First-principles data

r2SCAN+rVV10 with HSE06 band edges gives RbSmO$_{2}$ (10$\bar{1}$4) (R$\bar{3}$m) on As$_{2}$Te$_{3}$ (001) (C2/m), lattice match 2 (remark: 4f levels left out) a VBO (RbSmO$_{2}$ relative to As$_{2}$Te$_{3}$) of -1.77 eV and a CBO (RbSmO$_{2}$ relative to As$_{2}$Te$_{3}$) of 2.45 eV.